Formula; Space group; Theory; Lattice parameter a [Å]; Cell length c [Å]; Density ρ [g/cc]; Average nearest-neighbor distance [Å]; Average nearest-neighbor distance around Tl (CN = 6) [Å]
rhombohedral Tl2InTiCl6; R-3; GGA-PBEsol; 7.751; 16.33; 4.599; 2.624; 3.184